rev-vdW-DF2 run on reaction Ti(CH3CH(CH3)O)2(NH2)* → Ti(CH3CH(CH3)OH)(CH3CH(CH3)O)(NH)* on N/Ti-terminated TiN(100) (remark: this method puts whole depositions too far uphill) finished: reaction energy (each species adsorbed separately) = 1.67 eV
RPBE//rev-vdW-DF2 run on surface reaction cyclo[CH2CH2CH2CH2CH2](ads) → cyclo[CH2CH2CH2CH2CH](ads) + H(ads) on Mo(111) (remark: not checked against measurements) finished: reaction energy (each species adsorbed separately) = 0.00 eV
rev-vdW-DF2 run on CH2C(O)CHC(CH2)O* → CH2C(O)CHC(CH)O* + H* on Rh(111) precovered with 4.0 N/nm², slab cell with a surface area of 1.01 nm² (remark: not checked against measurements) finished: reaction energy (each species adsorbed separately) = 0.88 eV
rev-vdW-DF2 run on CH3CHCH2* → CH3CHCH* + H* on the Si-terminated C54-TiSi2(111) surface (remark: not checked against measurements) finished: reaction energy (each species adsorbed separately) = 0.00 eV
RPBE//rev-vdW-DF2 run on bond scission in SiH4* yielding SiH3* + H* on hexagonal MoSi2(10-11) terminated by Si atoms (remark: not checked against measurements) finished: reaction energy (each species adsorbed separately) = -0.69 eV
r2SCAN+rVV10 run on OH-covered a-SiO2 with 4.1 OH nm⁻², reaction O-SiH(NMe2)2* → O-SiH2(NMe2)* + MeN=CH2 (β-hydride elimination; following O-H* + SiH(NMe2)3 → O-SiH(NMe2)2* + HNMe2; the grafted Si is bonded to one O of the surface), in-plane supercell area 1.45 nm² (remark: not checked against measurements; one patch of a glass that a learned potential made) finished: reaction energy (to the separated products) = 2.36 eV, reaction energy (to the separated products, at the best site found) = 2.13 eV, reaction energy (to the adsorbed products, before desorption) = 1.58 eV, desorption energy of the gaseous product = 0.78 eV
rev-vdW-DF2//r2SCAN+rVV10 run on amorphous Si3N4 surface with 4.3 NH2 nm⁻² and 4.3 NH nm⁻², reaction CHO2* + H* → H2 + CO2* at a full inhibitor layer of HCOOH (bound by HCOOH + NH2* → CHO2* + NH3; 4.3 per nm²), in-plane cell area 1.16 nm² (remark: r2SCAN+rVV10 missed its lab check on layers' densities and losses; its edge-sharing tetrahedra may be unusually reactive; one patch of a glass that a learned potential made; the gaseous product is hardly bound there; the slab has a lower form) finished: reaction energy (to the adsorbed products) = 2.96 eV
rev-vdW-DF2//r2SCAN+rVV10 run on amorphous Al2O3 with 7.2 OH per nm², reaction [C6H6N]* + Ru(tmm)(CO)3 → [C6H6N]Ru(tmm)(CO)2* + CO (Ru(tmm)(CO)3 = tricarbonyl(trimethylenemethane)ruthenium) at a full inhibitor layer of aniline (bound by aniline + OH* → C6H6N* + H2O; 4.5 per nm²), less one molecule per cell,, 1.11 nm² cell (remark: not checked against measurements; one patch of a glass that a learned potential made; the slab has a lower form) finished: reaction energy (from the separated reactants to the adsorbed products) = 1.14 eV, reaction energy (from the separated reactants to the separated products) = 1.26 eV
r2SCAN+rVV10//rev-vdW-DF2 run on dissociation of adsorbed CH3NC(CH3)O into adsorbed CH3C(O)NCH2 and H on Ir(111) (remark: not checked against measurements) finished: reaction energy (each species adsorbed separately) = -0.17 eV
RPBE//r2SCAN+rVV10 run on otherwise uncovered (10-10) surface of GaN, reaction Cl* + H* → HCl(g) (recombinative desorption) at two top atoms that surface each other across a trough (Ga-Cl and N-H), in-plane supercell area 1.32 nm² (remark: not checked against measurements) finished: reaction energy (to the separated products) = 2.23 eV
rev-vdW-DF2 run on HCN* dissociation into CH* and N* on the N-terminated ε-TaN(10-11) surface (remark: not checked against measurements) finished: reaction energy (each species adsorbed separately) = -0.38 eV
RPBE//rev-vdW-DF2 run on the reaction Al(C2H5)2* + CuI* → Al(C2H5)2I* + Cu* on Al-terminated θ-CuAl2(001) (remark: this method puts whole depositions too far uphill; the surface itself rearranges) finished: reaction energy (each species adsorbed separately) = 0.06 eV
optB88-vdW//rev-vdW-DF2 run on splitting of chemisorbed SiIN(CH3)2 into adsorbed SiN(CH3)2 and an iodine adatom on Si-terminated TaSi2(10-12) (remark: not checked against measurements; the surface itself rearranges) finished: reaction energy (each species adsorbed separately) = -0.31 eV
RPBE//rev-vdW-DF2 run on dissociation of adsorbed CH3 into adsorbed CH2 and H on Cu(111) (remark: not checked against measurements) finished: reaction energy (each species adsorbed separately) = 0.87 eV
r2SCAN+rVV10 run on Cu2O(100) with bridging OH at an areal density of 5.6/nm², standing in for copper's native oxide, reaction O-H* + Ru(EtCp)(dmpd) → O-Ru(EtCp)* + Hdmpd (Ru(EtCp)(dmpd) = (2,4-dimethylpentadienyl)(ethylcyclopentadienyl)ruthenium), in-plane cell area 1.43 nm² (remark: not checked against measurements) finished: reaction energy (from the separated reactants to the adsorbed products) = -0.55 eV, reaction energy (from the separated reactants to the separated products) = 0.41 eV, desorption energy of the gaseous product = 0.96 eV
rev-vdW-DF2 run on the reaction AlHCl2* → AlHCl* + Cl* on W(110) (remark: this method puts whole depositions too far uphill) finished: reaction energy (each species adsorbed separately) = -0.35 eV
RPBE//rev-vdW-DF2 run on reaction RuO(dmpd)* → Ru(dmpd)* + O* on Ru(10-15), dmpd: 2,4-dimethylpentadienyl (remark: this method puts whole depositions too far uphill) finished: reaction energy (each species adsorbed separately) = -0.67 eV
RPBE//rev-vdW-DF2 run on the reaction CH2NHC* → CH2NC* + H* on Ni-terminated δ-Ni2Si(100) (axes b < a < c) (remark: not checked against measurements) finished: reaction energy (each species adsorbed separately) = -0.52 eV
r2SCAN+rVV10//rev-vdW-DF2 run on reaction ZrCpCl2* → ZrCl2* + (Cp)* on Si-terminated ZrSi2(021) (axes c < a < b) (remark: this method puts whole depositions too far uphill) finished: reaction energy (each species adsorbed separately) = 1.09 eV
r2SCAN+rVV10//rev-vdW-DF2 run on SiClF* dissociation to SiF* + Cl* on the CoSi(100) surface exposing both Co and Si (remark: not checked against measurements; the slab's lower magnetic state isn't used) finished: reaction energy (each species adsorbed separately) = 0.16 eV
PBE0-D3(BJ) on r2SCAN+rVV10 geometries run on non-crystalline SiCN hydrogenated to 39 at.% H (cell formula Si36N22C28H54), reaction Si-CH3 + NH3 → Si-NH2 + CH4 of one molecule with one Si-CH3 bond, a single typical 1.87 Å bond between the attacked Si (bound to 1 N, 3 C) and the leaving C (bound to 3 H, 1 Si, angles to the bond 105°, 113°, 116°) (remark: the same calculation in r2SCAN+rVV10 missed its lab check on reaction energies; the glass is a bond-switching model) finished: reaction energy (from the free gas and the empty glass, with the by-product removed to the gas, negative if favourable) = -0.75 eV
rev-vdW-DF2 on r2SCAN+rVV10 geometries run on a-Y2O3, reaction Y-O + HF → Y-F + H-O of one molecule with one Y-O bond, one typical reaction site, bond length 2.25 Å, first shell of the attacked Y: 6 O, of the leaving O: 4 Y at 97°, 100° and 149° to the bond (remark: the same calculation in r2SCAN+rVV10 missed its lab check on reaction energies; a learned potential made the glass; other bonds change too; the search is unsure in glasses with a metal; the molecule falls apart with no barrier; the attacked bond doesn't fully break) finished: reaction energy (from the free gas and the empty glass, negative if favourable) = -0.60 eV
rev-vdW-DF2 run on reaction Ni(CH2CHCH2)(Cp)* → Ni(cyclo[CCHCHCHCH])(CH2CHCH2)* + H* on Al/Ni-terminated NiAl(110) precovered with 12.8 Al per nm², slab cell with a surface area of 0.94 nm² (remark: this method puts whole depositions too far uphill; the surface itself rearranges; an adsorbed state may be short-lived) finished: reaction energy (each species adsorbed separately) = -1.17 eV
optB88-vdW//rev-vdW-DF2 run on W(CH3)* → W* + CH3* step on silicon-terminated tetragonal WSi2(112) (remark: this method puts whole depositions too far uphill) finished: reaction energy (each species adsorbed separately) = 0.02 eV
r2SCAN+rVV10 run on BSG (Si30B8O72, B:Si = 4:15), reaction Si-O + H2O → Si-OH + H-O of one molecule with one Si-O bond, for one 1.62 Å Si–O bond chosen for its low-energy transition state, attacked Si coordinated by 4 O, leaving O by 2 Si, Si–O–Si angle 149° (remark: this method missed its lab check on reaction energies; the glass is a bond-switching model) finished: reaction energy (from the free gas and the empty glass, negative if favourable) = -0.42 eV
RPBE//r2SCAN+rVV10 run on otherwise hydrogen-covered silicon (001)-(2×1) surface, reaction Si2H6(g) → SiH3* + SiH3* (dissociative adsorption; SiH3 goes to the Sb atom and SiH3 to the Si atom) at the two atoms of one dimer (bare Si and bare Sb), in-plane supercell area 2.36 nm² (remark: not checked against measurements; other bonds change too; the surface rearranged as it relaxed) finished: reaction energy (from the separated reactants to the product) = 0.25 eV
ωB97M-V//r2SCAN+rVV10 run on amorphous Ta2O5 with 4.7 OH per nm², reaction O-H* + Ru(C6H6)(chd) → O-Ru(chd)(C6H6·H)* (Ru(C6H6)(chd) = (benzene)(1,3-cyclohexadiene)ruthenium), 1.27 nm² cell (remark: not checked against measurements; one patch of a glass that a learned potential made; the slab has a lower form) finished: reaction energy (from the separated reactants to the adsorbed products, with the surface annealed) = -0.61 eV
optB88-vdW//rev-vdW-DF2 run on HBr(ads) → Br(ads) + H(ads) on γ-TiAl(110) (Al-terminated) (remark: not checked against measurements) finished: reaction energy (each species adsorbed separately) = -1.74 eV
optB88-vdW//r2SCAN+rVV10 run on amorphous HfO2 film surface with an areal OH density of 6.7/nm², reaction OH* + imidazole → N2C3H3* + H2O, in-plane cell area 1.19 nm² (remark: not checked against measurements; one patch of a glass that a learned potential made; other bonds change too) finished: reaction energy (from the separated reactants to the separated products) = 1.02 eV, desorption energy of the gaseous product = 1.82 eV
r2SCAN+rVV10 run on bare Si(100), with buckled dimers (p(2×2)), reaction AlMe3 → AlMe2* + Me* (dissociative adsorption), A_cell = 1.18 nm² (remark: not checked against measurements) finished: reaction energy (from the separated reactants to the product) = -2.72 eV, reaction energy (from the separated reactants to the product, at the best site found) = -2.86 eV
r2SCAN+rVV10//rev-vdW-DF2 run on the reaction Al(CH3CH(CH2)CH3)F2* → AlF2* + CH3CH(CH2)CH3* on Al-terminated Al3Ta(110) (remark: this method puts whole depositions too far uphill) finished: reaction energy (each species adsorbed separately) = 1.00 eV